Al2PAs (P3m1) | PBE0@PBE | calculated band-gap energy: 3.05 eV
In2SbP (P-4m2) | WC | calculated band-gap energy: 0.00 eV